Q: What does DFT-PBEsol give for the band of the antisymmetric N-H stretch of weakly hydrogen-bonded NH2 bonded to Si (one mode per cell) at the reacting site before the step N-HfCl(NH2)2* + NH3 → N-Hf(NH2)3* + HCl (earlier: HfCl4 binds at N-H and loses Cl as HCl, then NH3 replaces the grafted group's Cl with NH2, releasing HCl (twice)) on β-Si3N4(0001) with 6.0 NH2 and 6.0 NH per nm² (1.5 nm² cell) (remark: not checked against measurements; rough, from few k-points)?
A: The integrated IR absorption intensity per cell, summed over both in-plane polarisations is 42 km/mol.

Task: estimate the DFT-PBEsol result for the band of the C-O stretch of O bonded to C and Hf (mixed with the rock of CH3 bonded to C; the higher in wavenumber of 2 such; one mode per cell) at the reacting site after the step O-HfCl3* + iPrOH → O-HfCl2(OiPr)* + HCl (earlier: HfCl4 binds at O-H and loses Cl as HCl) on α-cristobalite SiO2(101) with 4.9 single silanols per nm² (1.6 nm² cell) (remark: not checked against measurements; another conformer than in r2SCAN+rVV10; the product may have lower forms; rough, from few k-points).
Answer: integrated IR absorption intensity per cell, summed over both in-plane polarisations 310 km/mol

Q: What does rev-vdW-DF2 give for the band of the antisymmetric Si-H stretch of SiH3 bonded to Si (one mode per cell) at the reacting site after the step Si2H6(g) → SiH3* + SiH3* (at two bonded surface atoms (bare Si and bare Ge)) on Si(110) covered with hydrogen except at the reacting site (1.3 nm² cell) (remark: not checked against measurements; the product may have lower forms)?
A: The infrared intensity per cell for polarization perpendicular to the surface is 1.5 km/mol.

Q: What does DFT-PBEsol give for the band of the Hf-O stretch of OH bonded to Hf and Mo (mixed with the skeletal bend at Mo bonded to Cl and four O; Hf-O stretch of O bonded to Hf and Mo; one mode per cell) at the reacting site after the step O-H* + MoO2Cl2 → O-MoO2Cl* + HCl on amorphous HfO2 surface carrying 6.7 × 10¹⁴ OH/cm² (1.2 nm² cell) (remark: not checked against measurements; one small patch, and a learned potential made the glass; the product may have lower forms; less sure, as it couples to atoms that were held; rough, from few k-points)?
A: The integrated IR absorption intensity per cell, summed over both in-plane polarisations is 60 km/mol.

Task: estimate the DFT-PBEsol result for the band of the O-H stretch of OH bonded to Si (3 modes per cell) at the reacting site before the step O-H* + MoO2Cl2 → O-MoO2Cl* + HCl on Si0.5Ge0.5(100) dimer row with OH on Si and H on Ge in every dimer, alternating side to side (1.2 nm² cell) (remark: not checked against measurements; one random arrangement of the alloy; rough, from few k-points).
Answer: integrated IR absorption intensity per cell, summed over both in-plane polarisations 220 km/mol

Q: What does rev-vdW-DF2 give for the band of the Ga-O stretch of O bonded to two Ga and two Zn (one mode per cell) at the reacting site before the step O-H* + O-ZnEt* → (O)2Zn* + C2H6 (earlier: ZnEt2 binds at O-H and loses Et as C2H6) on amorphous InGaZnO4 surface carrying 6.9 × 10¹⁴ OH/cm² (1.2 nm² cell) (remark: not checked against measurements; one small patch, and a learned potential made the glass; less sure, as it couples to atoms that were held)?
A: The infrared intensity per cell for polarization perpendicular to the surface is 14 km/mol.